DFT results

B substituting for the Si atom at a dangling-bond site (three C back bonds) near the interface between SiO2 and the polar faces of 4H-SiC, 0.8 Å into the 4H-SiC from interface 1, the Si face, (0001), of 4H-SiC against SiO2; TASK (remark: one site in one model; shallow levels aren't counted); energetically favored charge state across the whole 4H-SiC bandgap 0.00 e